Computed values

r2SCAN+rVV10 with HSE06 band edges predicts that cubic ScPtSb(100) on cubic KCl(100) has a VBO (ScPtSb relative to KCl) of 5.41 eV and a CBO (ScPtSb relative to KCl) of -0.402 eV.